DFT results

- Ti8C3N (#186): DFT-r2SCAN shear modulus 87 GPa, Young's modulus 223 GPa
- Ca2MgAl (Fm-3m): r2SCAN+rVV10 volume 27.6 Å³ per atom
- Sn7Ga8NiF40 (#1): DFT-r2SCAN (remark: the magnetic order is undecided) largest atomic moment 1.69 μB, magnetisation 0.03 T, lead of parallel spins over the best other order 0.0 meV per magnetic atom
- gallium monoxide (GaO) (#44): DFT-HSE06 calculated band gap 2.82 eV
- GaInTe (#11): rev-vdW-DF2 volume 28.7 Å³ per atom
- ZnMgSe2 (#31): DFT-r2SCAN magnetic moment 0.00 μB per atom
- ZrSc5N4 (#12): r2SCAN+rVV10 shear modulus 110 GPa, Young's modulus 267 GPa
- Li5YS4 (Immm), (015) surface: DFT-r2SCAN surface energy 0.45 J/m²
- alpha-cadmium chromate: derived from HSE06, and from the study of doping limits (r2SCAN, against HSE06's band edges) span between the two doping limits 1.91 eV
- SrBa3O4 (#221): r2SCAN for the defects, against the other code's G0W0 band edges p-type doping limit above G0W0's valence-band top 0.79 eV, n-type doping limit below G0W0's conduction-band bottom 0.46 eV
- Zr4Sr23RbO32 (#65): r2SCAN0 (remark: the magnetic order is undecided) largest atomic moment 0.48 μB, magnetisation 0.01 T
- GeSiSe4 (#82): DFT-r2SCAN density 4.22 g/cm³, energy above competing phases 7 meV/atom, cohesive energy 3.52 eV/atom